[Bi(C2H5NO2)(OH)(H2O)3]²⁺ dissolved in water, pentagonal pyramidal, singlet, ligand bound by 2 carboxyl O, protonated at amine N; ligand, in any protonation state: glycinate
functional: ωB97M-V/SMD//B3LYP-D4 with 12 explicit outer waters
total IAO charge on the outer water molecules: 0.46 e